DFT results

LAK run on NbS2SeTeW [No. 6] finished: density of states within about 0.4 eV of the Fermi level = 0.361 states/eV per atom
WC run on CoNi4Pd [No. 65] finished: net magnetic moment = 0.79 μB/atom
DFT (PBEsol) run on Ti2Rh2BiAs [P-4m2] finished: volume = 18.1 Å³/atom
BLYP run on Mg3Nb2O8 [R-3m] finished: calculated smallest direct gap = 4.589 eV
rev-vdW-DF2 run on 1T-hafnium diselenide, -1% strain applied along the [11-20] axis finished: lowest optical phonon at the zone centre (negative if imaginary) = 93.74 cm⁻¹, mean lattice thermal conductivity at 300 K = 7.519 W/(m K), lattice thermal conductivity across the c axis at 300 K = 10.19 W/(m K), lattice thermal conductivity along the c axis at 300 K = 2.173 W/(m K), mean lattice thermal conductivity at 300 K with a single isotope of each element = 7.595 W/(m K)
SG4 run on C4Mo2TaV [No. 166] finished: volume = 10.0 Å³/atom
DFT (PBEsol) run on AsGaIn5Sb5 [No. 156] finished: shear modulus (Hill average) = 21.56 GPa, Young's modulus (Hill average) = 55.82 GPa, elastic constant C11 = 77.33 GPa, elastic constant C12 = 31.13 GPa, elastic constant C13 = 26.81 GPa, elastic constant C33 = 83.88 GPa
DFT (r2SCAN) run on F6KLaSr [No. 143] (remark: doubtful) finished: elastic constant C13 = 44.46 GPa, elastic constant C33 = 132.2 GPa, elastic constant C44 = 31.23 GPa, Poisson's ratio (Hill average) = 0.303, longitudinal speed of sound in a polycrystal = 4.946 km/s, transverse speed of sound in a polycrystal = 2.630 km/s